PBEsol predicts that TaIrCu4 (space group F-43m) (remark: doubtful: two programs disagree under PBEsol) has an isotropically averaged Drude plasma energy of 2.389 eV and an orientation-averaged ρλ product of 34.35 10⁻¹⁶ Ω m².